{"formula": "K2BaO2", "sg": "P-3m1", "xc": "r2SCAN", "incompressibility [GPa]": 38}